r2SCAN run on Al₄SiGe₃P₄ (Cm, no. 8), -2% biaxial strain in the (001) plane finished: lowest ω_opt(Γ) (< 0 if imaginary) = 69.76 1/cm
PBEsol run on TiRuAl₄ intermetallic (Amm2, no. 38) finished: longitudinal sound velocity vl (polycrystalline) = 7.056 km s⁻¹, polycrystalline transverse sound velocity = 4.078 km s⁻¹, Debye temperature derived from elastic moduli = 549.5 K
SCAN0 run on Pb2Ti3O8 (C2/m), +1% biaxial strain in the (010) plane finished: calculated direct band gap = 4.159 eV
r2SCAN run on YGaN₂ (yttrium gallium nitride) (P4̄m2, no. 115), +0.5% uniaxial strain along [100] finished: calculated VBM–CBM gap = 0.8 eV
HSE12s+SOC run on LaNiCu₂ intermetallic (R3̄m, no. 166), on the lattice of SrNiCu2 finished: calculated VBM–CBM gap = 0.0 eV
PBEsol run on Cu₂TiF₆ (copper titanium fluoride) (P3̄1m, no. 162) (remark: doubtful) finished: mean clamped-ion dielectric constant = 8.371, polarization-averaged long-wavelength refractive index = 2.893
PBEsol run on Fr₂BaSrF₆ (francium barium strontium fluoride) (Fm3̄m, no. 225), +2% biaxial strain in the (111) plane, other dimensions held finished: ΔE vs. the undeformed cell = 4.841 meV per atom, mean biaxial stress (tension positive) = 1.585 GPa
PBEsol run on SrRhGe₃ (strontium rhodium germanide) (I4mm, no. 107), at 5 GPa (remark: without LO-TO splitting) finished: ω_max(Γ) = 269 1/cm
optB88-vdW run on Ba3SrO4 (Cmmm) finished: volume per atom = 20 Å^3/atom
PBEsol run on ordered IrIn₀.₅Ga₀.₅ (P4/mmm, no. 123) finished: E_form = -0.2 eV per atom
HISS run on La₂Al₂O₂Se₃S (Pmc2₁, no. 26), on the lattice of La2Ga2O2Se3S finished: calculated direct band gap = 2.935 eV
r2SCAN run on CdZn₂WAs₄ (cadmium zinc tungsten arsenide) (I4̄2m, no. 121), on the lattice of MgZn2WAs4 finished: lowest ω_opt(Γ) (< 0 if imaginary) = 46.48 1/cm
MS-B86bl run on Mg6Ti2NbPb3 (C2/m) finished: volume per atom = 21 Å^3/atom
HSE06 run on Na₃TeO₃F₃ (R3, no. 146), at 12 GPa finished: volume per atom = 11 Å^3/atom
HSE03 run on Ba₃GeSn₂O₉ (P3̄m1, no. 164) finished: calculated VBM–CBM gap = 1.8 eV
SevenNet-l3i5 (machine-learned potential) run on BaIn₂SnO₆ (barium indium tin oxide) (R3, no. 146) finished: C44 = 37.61 GPa, VRH Poisson's ratio = 0.327, longitudinal sound velocity vl (polycrystalline) = 5.194 km s⁻¹, polycrystalline transverse sound velocity = 2.635 km s⁻¹, Debye temperature derived from elastic moduli = 358.3 K